compound, symmetry, case, theory, result
LiHg₂₂Cd₈CmS₃₂, "P4̄2m, no. 111", -, r²SCAN+rVV10, modulus of rigidity 13 GPa; Young's modulus 36 GPa
Ga1 Mg2 N4 P1, "Pmn2₁, no. 31", -, r²SCAN+rVV10, K0 173 GPa
Al1 Cu1 P4 Sn2, "I4̄, no. 82", -, r²SCAN, average volume per atom 22.0 A^3/atom
Zn5Te4Se, P21, -, HSE06, computed bandgap 2.25 eV
CuMg2ScTe4, I-4, -, r²SCAN+rVV10, magnetic moment per atom 0.00 μB/atom
As1 Sc2 Si1, "I4₁/amd, no. 141", (112) slab, r²SCAN, surface energy γ 0.91 J/m²
Al2 As1 S1, "P3̄m1, no. 164", neutral vacancy on the S sublattice (V_S), HSE06, vacancy-induced change in total magnetic moment 0.00 μ_B
Bi1 O6 Sr1 Te1 Tl1, "F4̄3m, no. 216", -, r²SCAN+rVV10, ΔHf -1.62 eV per atom
As4 Cu1 Fe3 Mn4, "P4/nmm, no. 129", -, r²SCAN, ΔHf -0.28 eV per atom
Ba5 K1 Nb8 O26 Rb1, "P4/mmm, no. 123", -, r²SCAN, area-weighted mean surface energy from the Wulff construction 0.30 J/m²; dominant facet family's share of the equilibrium crystal shape (ECS) area 77 %; flatness of the equilibrium crystal habit 6.02; elongation of the equilibrium crystal shape 1; Wulff shape sphericity Ψ 0.56; formation energy of a 5-nanometer particle -2.967 eV per atom
C8 O15 S1, "P2₁, no. 4", (101) slab, r²SCAN+rVV10, surface energy γ 0.13 J/m²
Ag1 O2 Y1, "R3̄m, no. 166", -, r²SCAN, average volume per atom 14.2 A^3/atom